Simulation summary

tetragonal NbLaNaKO<sub>5</sub> (space group P4/nmm), calculated at 300 K by r²SCAN => frequency below which phonons contribute 50% of κ<sub>L</sub> in 100 nm grains 67 cm^-1, frequency below which phonons contribute 90% of κ<sub>L</sub> in 100 nm grains 385 cm^-1
cubic GaIrFeHf (space group F-43m), calculated at 600 K by r²SCAN => frequency below which phonons contribute 50% of κ<sub>L</sub> in 100 nm grains 86 cm^-1, frequency below which phonons contribute 90% of κ<sub>L</sub> in 100 nm grains 173 cm^-1